DFT results

When Na2LiInI4 (space group I4/mmm) is calculated with PET-OMat-S (machine-learned potential), the isotropic shear modulus μ (Hill approximation) is 7.67 GPa, the E_VRH is 19.54 GPa, the c11 is 28.38 GPa, the c12 is 4.62 GPa, the c13 is 7.47 GPa and the c33 is 35.45 GPa.
We ran SevenNet-0 (machine-learned potential) on BaSrAs2 (space group P-6m2) and found that its isotropic shear modulus μ (Hill approximation) is 17.99 GPa, its E_VRH is 46.96 GPa, its c11 is 72.97 GPa, its c12 is 35.75 GPa, its c13 is 25.74 GPa and its c33 is 50.65 GPa.